Simulation summary

At the TASK level, TiSeS2 (space group No. 11) shows a calculated excess of the least direct gap over the band gap in TASK of 0.12 eV.